1. LaCeH6 [R-3m, no. 166], -1.2% isotropic strain within the (11-20) plane: DFT-PBEsol (remark: doubtful) mean density of states in a window of roughly ±0.2 eV centred on EF 0.893 states/eV per atom
2. C49-titanium disilicide, +1.5% isotropic strain within the (001) plane: TPSS (remark: doubtful: the average over energy may be far from the value at the Fermi level itself, and can even change the other way) mean density of states in a window of roughly ±0.2 eV centred on EF 0.270 states/eV per atom
3. FeCoNi [P2/m, no. 10], uniaxial strain ε = +0.8% along [001]: DFT-PBEsol mean density of states in a window of roughly ±0.2 eV centred on EF 0.815 states/eV per atom, spin polarisation near the Fermi level -61.92 %, largest on-site spin moment 2.642 μ_B
4. TaNbRu2Co2 [Imm2, no. 44]: DFT-r2SCAN mean density of states in a window of roughly ±0.2 eV centred on EF 1.276 states/eV per atom
5. CuSe2 [Pnnm]: DFT-r2SCAN mean density of states in a window of roughly ±0.2 eV centred on EF 0.488 states/eV per atom
6. ZnGeS2 [P4/nmm, no. 129], 2 GPa: r2SCAN+SOC mean density of states in a window of roughly ±0.2 eV centred on EF 0.227 states/eV per atom
7. BiRuO3 [R3c, no. 161], +2% isotropic strain within the (11-20) plane: DFT-PBEsol mean density of states in a window of roughly ±0.2 eV centred on EF 0.667 states/eV per atom, ΔE vs. the undeformed cell 5.018 meV/atom, mean in-plane stress σ∥ (positive = tensile) 3.372 GPa
8. HfRhGe [P-62m, no. 189]: DFT-PBE mean density of states in a window of roughly ±0.2 eV centred on EF 0.687 states/eV per atom
9. rock-salt TiC [Fm-3m]: DFT-PBE mean density of states in a window of roughly ±0.2 eV centred on EF 0.150 states/eV per atom, shear modulus (VRH average) 179.8 GPa, Young's modulus E in the Hill approximation 435.1 GPa, c11 513.0 GPa, c12 118.5 GPa, c44 169.0 GPa [experimental value: shear modulus 193 GPa (298 K), Young's modulus 430 GPa (rocksalt), C11 500 GPa (NaCl structure), C12 113 GPa (cubic, single crystal, 298 K), C44 177 GPa (single crystal)]
10. CaF2-type platinum dialuminide: DFT-PBEsol mean density of states in a window of roughly ±0.2 eV centred on EF 0.394 states/eV per atom, Fermi-surface average of vF 9.909 10⁵ m/s, shear modulus (VRH average) 43.85 GPa, Young's modulus E in the Hill approximation 118.9 GPa, c11 187.5 GPa, c12 112.1 GPa
11. TaPtSe4 [P2/m, no. 10]: rVV10 mean density of states in a window of roughly ±0.2 eV centred on EF 0.581 states/eV per atom
12. TiRhPdSn [F-43m, no. 216], 15 GPa: DFT-PBEsol mean density of states in a window of roughly ±0.2 eV centred on EF 0.830 states/eV per atom, Fermi-surface average of vF 2.579 10⁵ m/s